Crystal & Space group & Functional & Remark & Highest-frequency Γ mode without LO–TO splitting [1/cm] \\
\hline
Hf2GeSiO8 & I-4, #82 & SevenNet-0 (machine-learned potential) & without LO-TO splitting & 804 \\